Task: estimate the PBEsol+D3 result for SnGe3 (P3m1).
Answer: calculated E_g 0.0 eV

Task: estimate the DFT-LDA result for MoCo2 (Fd-3m) (+2.4% biaxial strain in the (001) plane).
Answer: net magnetic moment μ 0.0 μB/atom